Computed values

## Sr<sub>2</sub>CuMnO<sub>3</sub>S in P4/nmm, dilute Al impurity
DFT (r2SCAN) results
remark: it replaces Mn; with a chemical potential of -2.03 eV for the replaced atom
solution energy relative to the elemental solute: -4.75 eV

## monoclinic HfO<sub>2</sub> in P2<sub>1</sub>/c, W<sub>Hf</sub>–Si<sub>Hf</sub> complex
PBE0 results
(+3/+2) level relative to the valence band maximum: 0.59 eV
(+2/+1) level relative to the valence band maximum: 3.54 eV
(+1/0) level relative to the valence band maximum: 4.23 eV
(0/−1) level relative to the valence band maximum: 5.11 eV
(−1/−2) level relative to the valence band maximum: 5.30 eV

## Cu<sub>2</sub>HgGeTe<sub>2</sub>Se<sub>2</sub> in C2, H<sub>i</sub> defect
r²SCAN+rVV10 with HSE06 band edges results
(+1/0) level relative to the valence band maximum: 0.42 eV
(+1/0) level's depth below the conduction band minimum: 0.00 eV

## rock-salt MgO, C hopping between interstitial positions, charge state +4
hybrid DFT (HSE06) results
remark: this method missed its lab check
barrier to long-range migration in 3D: 2.68 eV

## Ag3NbSe2S2 in Cmm2, Nb on Ag's site, site 2a at 0 0 0
hybrid DFT (HSE06) results
(+1/0) level relative to the valence band maximum: 0.73 eV
(+1/0) level's depth below the conduction band minimum: 1.55 eV
(0/−1) level relative to the valence band maximum: 2.08 eV
(0/−1) level's depth below the conduction band minimum: 0.21 eV

## β-Si<sub>3</sub>N<sub>4</sub>, Br hopping between interstitial positions, charge state +1
DFT (r2SCAN) results
remark: this method missed its lab check
migration barrier along [0 0 1]: 0.29 eV

## Sb<sub>2</sub>SeS<sub>2</sub> in R-3m, (10-14) facet, Sb-terminated, with S beneath, from the bulk band edges
r²SCAN+rVV10 results
electron affinity (EA): 4.27 eV

## Ca<sub>2</sub>Zr<sub>3</sub>O<sub>8</sub> in C2/m, Zr<sub>i</sub> defect
DD-RSH-CAM results
(+4/+3) level relative to the valence band maximum: 4.82 eV
(+4/+3) level's depth below the conduction band minimum: 2.20 eV
(+1/0) level relative to the valence band maximum: 5.89 eV
(+1/0) level's depth below the conduction band minimum: 1.13 eV